DFT results

We ran GGA-PBEsol on a (101) thin film of Sc2ZrGa2 (thickness ≈ 12 Å, indices referred to the ordered cell, Al substituted for the outermost Ga) and found that its near-Fermi-level density of states (DOS, window half-width ≈ 0.2 eV) is 1.078 states/eV per atom.

We ran HSE on the (110) surface of Ag2CuIn4 (space group C2/m) (film 8.1 angstroms in thickness) and found that its near-Fermi-level density of states (DOS, window half-width ≈ 0.2 eV) is 0.412 states/eV per atom.